First-principles data

Crystal, Symmetry, Theory, Hole conductivity effective mass (directional harmonic mean) [m_e]
InGaAl2Se6, Cm, PBE, 0.743